Simulation summary

- orthorhombic ScIn$_{2}$N$_{3}$ (Cmc2$_{1}$), neutral vacant Sc site (VSc), supercell size: 24 atoms: PBE total magnetic moment per cell 3 μB, largest atomic spin magnetic moment 0.537 μB
- monoclinic ScB$_{7}$N$_{8}$ (Cm), neutral vacant N site (VN) (site 4 of 8), supercell size: 48 atoms: rev-vdW-DF2 (remark: doubtful) total magnetic moment per cell 1 μB